m-hafnium oxide, defect pair of a S-for-O substitution and a Si-for-Hf substitution (S(O)–Si(Hf)) | HSE06 (remark: some electrons of S_O–Si_Hf(-2) may be the host's own; a level of S_O–Si_Hf may be missing) | metastable transition level above valence band (-1/-2): 5.27 eV | metastable transition level below conduction band (-1/-2): 0.41 eV
tetragonal copper(I) sulfide, Cl-for-S substitution (Cl(S)) | HSE06 | transition level above valence band (+1/0): 1.57 eV | transition level below conduction band (+1/0): 0.16 eV